compound  space group  system  functional  result
tetragonal Mn2NRuZn  #123  neutral Ru monovacancy, cell size N_atoms = 40  PBEsol+DMFT  highest long-lived on-site d-electron moment in the paramagnetic (PM) phase 3.080 μ_B; largest equal-time local magnetic moment of any d shell 3.353 μ_B
InScO3  P63/mmc  (11-20) surface, 6.9 Å film  DFT-PBEsol  VBM depth below vacuum 5.30 eV